With LAK, we obtain for Sn4TeSe3 in Pm-3m (remark: doubtful: it includes the strain energy of another functional's geometry) a ΔE_mix vs. Fm-3m SnTe and Fm-3m SnSe of 22.81 meV atom⁻¹.